amorphous Al61P25Si14 oxide was studied in r²SCAN+rVV10 (remark: a learned potential made the glass; this method failed its lab check; its conductivities tend to be low), where its Allen-Feldman thermal conductivity (600 K) equals 1.20 W/(m K).
melt-quenched amorphous In2O3-ZnO-GeO2-SnO2 (molar ratio 21.2:30.3:25.5:23) was studied in r²SCAN+rVV10 (remark: a learned potential made the glass), where its electronic dielectric constant equals 4.09 and its static dielectric constant equals 13.9.
melt-quenched amorphous Ta2O5-ZrO2 (27.6 mol% ZrO2, balance Ta2O5) was studied in r²SCAN+rVV10 (remark: a learned potential made the glass; this method failed its lab check; its conductivities tend to be low), where its Allen-Feldman thermal conductivity (600 K) equals 0.844 W/(m K).
Within r²SCAN+rVV10, melt-quenched amorphous Se62Sb28Te10 (remark: a learned potential made the glass; this method failed its lab check; its conductivities tend to be low) is found to have a Allen-Feldman thermal conductivity (600 K) of 0.164 W/(m K).